compound; space group; theory; ΔHf [eV/atom]
orthorhombic SmSnBi intermetallic; Cmcm, no. 63; r2SCAN+rVV10; -0.78
monoclinic Ca3AgSn3 intermetallic; C2/m, no. 12; r²SCAN; -0.67
rhombohedral MgZr4C3 (magnesium zirconium carbide); R-3m, no. 166; r²SCAN; -0.80
orthorhombic La2ZrO5 (lanthanum zirconium oxide); Pnma, no. 62; HSE; -3.60